Simulation summary

Calculations on Ca3GdTe4 in R-3m with r2SCAN meta-GGA yield a density of 5.16 g/cm³, an energy above competing phases of 26 meV/atom, a cohesive energy of 4.24 eV/atom and a states at Fermi level of 0.26 per eV per atom.
With DFT (PBEsol), we obtain for LiLa3Se4 in No. 221 a density of 5.78 g/cm³, an energy above competing phases of 18 meV/atom and a states at Fermi level of 0.29 per eV per atom.
With r2SCAN meta-GGA, we obtain for Mg6InGa3 in No. 11 a density of 3.89 g/cm³, an energy above competing phases of 47 meV/atom, a cohesive energy of 2.23 eV/atom and a states at Fermi level of 0.36 per eV per atom.
With r2SCAN meta-GGA, we obtain for Ba3OTe2 in No. 62 a density of 5.09 g/cm³, an energy above competing phases of 40 meV/atom and a cohesive energy of 4.57 eV/atom.
Calculations on Ni2TaAl in Fm-3m with DFT (PBEsol) yield a density of 10.42 g/cm³, an energy above competing phases of 17 meV/atom and a states at Fermi level of 0.54 per eV per atom.
With r2SCAN meta-GGA, we obtain for NaNb2O4 in No. 57 a density of 5.02 g/cm³, an energy above competing phases of 74 meV/atom, a cohesive energy of 6.18 eV/atom and a states at Fermi level of 0.11 per eV per atom.
With r²SCAN+U, we obtain for CaMnSnO4 in No. 74 a density of 4.87 g/cm³ and an energy above competing phases of 76 meV/atom.
With r2SCAN meta-GGA, we obtain for SrTiTeO6 in No. 149 a density of 4.76 g/cm³, an energy above competing phases of -39 meV/atom and a cohesive energy of 5.32 eV/atom.
With r2SCAN meta-GGA, we obtain for Ru4Al3B2 in P4/mmm a density of 7.99 g/cm³, an energy above competing phases of -50 meV/atom, a cohesive energy of 6.01 eV/atom and a states at Fermi level of 0.25 per eV per atom.
Calculations on YBiCr2O8 in No. 22 with r²SCAN+U yield a density of 5.37 g/cm³ and an energy above competing phases of 48 meV/atom.
Calculations on Mg2Pt3O8 in R-3m with r2SCAN meta-GGA yield a density of 8.29 g/cm³, an energy above competing phases of 27 meV/atom and a cohesive energy of 4.67 eV/atom.
Calculations on CdZn4Se4S in No. 44 with r2SCAN meta-GGA yield a density of 5.17 g/cm³, an energy above competing phases of 13 meV/atom and a cohesive energy of 2.85 eV/atom.
With r²SCAN+rVV10, we obtain for CuZnBeInSe4 in I-4 a density of 5.42 g/cm³, an energy above competing phases of 21 meV/atom and a cohesive energy of 3.58 eV/atom.
Calculations on Fe6CoAl in No. 123 with r2SCAN meta-GGA yield a density of 7.37 g/cm³, an energy above competing phases of 23 meV/atom, a cohesive energy of 4.68 eV/atom and a states at Fermi level of 0.39 per eV per atom.
With r²SCAN+rVV10, we obtain for Rb2PtAs2 in No. 63 a density of 5.73 g/cm³, an energy above competing phases of -10 meV/atom and a cohesive energy of 3.38 eV/atom.
With r²SCAN+rVV10, we obtain for AlB2-type CaSi2 in No. 191 a density of 2.65 g/cm³, a cohesive energy of 4.31 eV/atom and a states at Fermi level of 0.496 per eV per atom. Experimentally, CaSi2 (R-3m) has a density of 2.5 g/cm³ (298 K).
With r2SCAN meta-GGA, we obtain for VNiSi in No. 62 a density of 6.25 g/cm³, an energy above competing phases of -54 meV/atom, a cohesive energy of 5.27 eV/atom and a states at Fermi level of 0.22 per eV per atom.
Calculations on Hf2AlGe3 in No. 38 with r2SCAN meta-GGA yield a density of 9.44 g/cm³, an energy above competing phases of -5 meV/atom, a cohesive energy of 5.17 eV/atom and a states at Fermi level of 0.23 per eV per atom.
With r2SCAN meta-GGA, we obtain for Sr3Si2As4 in No. 15 a density of 4.21 g/cm³, an energy above competing phases of -55 meV/atom and a cohesive energy of 3.91 eV/atom.
Calculations on hexagonal perovskite RbMgH3 with r2SCAN meta-GGA yield a density of 2.62 g/cm³, an energy above competing phases of -13 meV/atom and a cohesive energy of 2.23 eV/atom.
With r2SCAN meta-GGA, we obtain for VPtB in No. 63 a density of 12.70 g/cm³, an energy above competing phases of 38 meV/atom, a cohesive energy of 6.18 eV/atom and a states at Fermi level of 0.58 per eV per atom.
With r²SCAN+rVV10, we obtain for BaSrMgSb2 in No. 36 a density of 4.62 g/cm³, an energy above competing phases of -24 meV/atom and a cohesive energy of 3.47 eV/atom.
With rev-vdW-DF2, we obtain for K2PdF4 in C2/m a density of 3.56 g/cm³ and an energy above competing phases of -22 meV/atom.
With r2SCAN meta-GGA, we obtain for CaPd2Si in No. 62 a density of 6.61 g/cm³, an energy above competing phases of -27 meV/atom, a cohesive energy of 4.58 eV/atom and a states at Fermi level of 0.36 per eV per atom.